Simulation summary

1. monoclinic ZrO$_2$ (P2$_1$/c, #14), $\mathrm{Mg_{Zr}}$–$\mathrm{N_{O}}$ center, charge +2, spin 1/2, on the O site with 3 Zr at a mean 2.09 Å, about C1 symmetry, nucleus: Mg with 4 O at 1.94 to 2.03 Å and 1 N at 2.03 Å, part of the defect, 2.03 Å from the atom with the most spin: r2SCAN on HSE06 geometries quadrupole coupling eQVzz/h of ²⁵Mg 12.9 MHz, net spin on the atom (in its Voronoi cell) 0.022 electrons